## α-Al2O3, hafnium-on-aluminum substitution (Hf_Al), net charge +1 per defect, number density 1 x 10^20/cm^3, scattering by free charge carriers excluded
r²SCAN + T-matrix and Boltzmann transport results
remark: this method missed its lab check on dopants that give free carriers; the defect's scattering is probably a little low
mode-averaged phonon-defect scattering rate at 2 THz with only the interatomic force constants (IFCs) perturbed: 0.30 ns⁻¹
mode-averaged phonon-defect scattering rate at 3 THz with only the interatomic force constants (IFCs) perturbed: 1.7 ns⁻¹
mode-averaged phonon-defect scattering rate at 4 THz with only the interatomic force constants (IFCs) perturbed: 6.4 ns⁻¹
mode-averaged phonon-defect scattering rate at 6 THz with only the interatomic force constants (IFCs) perturbed: 75 ns⁻¹
mode-averaged phonon-defect scattering rate at 8 THz with only the interatomic force constants (IFCs) perturbed: 110 ns⁻¹
mode-averaged phonon-defect scattering rate at 12 THz with only the interatomic force constants (IFCs) perturbed: 120 ns⁻¹

## freestanding (101)-oriented HfO2 thin film 8 cation layers thick, cut from the ferroelectric orthorhombic Pca2_1 phase, polarization along c, fluorine substituted for oxygen 2:1 on both surfaces, 3 O replaced per surface per 36 Å² cell
r²SCAN+rVV10 results
remark: not checked against measurements; it may have no barrier to the lower form; only metastable
layer-averaged cation Bader charge (cation layer 7, numbered from the positive face of the polarisation): 2.69 e
layer-averaged cation Bader charge (cation layer 8, numbered from the positive face of the polarisation): 2.74 e

## amorphous In-Zn oxide (In:Zn = 5:1), O atom (bonded to 3 In at 2.06 to 2.15 Å), defect-free, quenched sample 1
HSE06 on r²SCAN geometries results
remark: such values missed their lab check; a learned potential made the glass
oxygen-17 quadrupolar coupling C_Q: 3.87 MHz

## O/Nb(110), O coverage 1.6 atoms/nm², lowest-energy site
BEEF-vdW on rescaled rev-vdW-DF2 geometries results
remark: the same calculation in rev-vdW-DF2 missed its lab check on pure metals
formation energy of adsorbed O from H2O(g) with H2(g) as by-product (negative means exothermic): -2.37 eV

## rutile-phase TiO2 doped substitutionally with 1 Al in place of Ti and interstitially with 1 H per 8 formula units, lowest-energy configuration sampled, (110) thin film at +2% biaxial epitaxial strain, space group P1, axes referred to ideal rutile with a ≤ b
r²SCAN+rVV10 results
remark: not checked against measurements
a-axis lattice constant: 4.554 angstrom
b-axis length: 4.641 angstrom
length of lattice vector c: 3.001 angstrom
volume per formula unit: 31.72 Å^3
largest absolute difference between a cell angle and 90°: 1.0 degrees

## polar orthorhombic (Pca21) Hf0.5Zr0.5O2 with Ca on 3.12% of the cation sites and compensating vacancies on 1.56% of the O sites, (111) film at 0% biaxial strain, one quasi-random Zr16Hf15CaO63 cell, single domain, axis 1 the long one and 3 along the polarization as counted from fluorite
r2SCAN results
remark: not checked against measurements
piezoelectric stress constant e33: -1.20 C/m²
piezoelectric stress constant e31: -1.54 C/m²
piezoelectric stress constant e32: -1.58 C/m²
piezoelectric stress constant e15: -0.24 C/m²
piezoelectric stress constant e24: 0.64 C/m²

## an As dangling bond (backed by one As, one Ga and one In) with S in place of the As near the interface of Al2O3 on As-terminated In0.5Ga0.5As(001), 0.9 Å into the In0.5Ga0.5As from interface 1, the upper As-terminated (001) face of In0.5Ga0.5As against Al2O3
HISS results
remark: one site in one model; a metastable level in HSE06; the same calculation in HSE06 missed its lab check
energy of the 0/-1 transition level relative to the valence-band edge of In0.5Ga0.5As: 0.84 eV

## clean Cu(111), reaction Hf(NEtMe)4 → C12H31HfN4* + H* (by C-H scission; Hf(NEtMe)4 = tetrakis(ethylmethylamido)hafnium) at a full inhibitor layer of acetylacetone (enol) (bound by Hacac → C5H7O2* + ½ H2; 2.7 per nm²), 1.48 nm² periodic slab model
rev-vdW-DF2//r²SCAN+rVV10 results
remark: not checked against measurements; a product has no bond to the surface, and might desorb; the inhibitors move aside, over an unknown barrier
ΔEr for forming the adsorbed products from the non-interacting reactants: 0.37 eV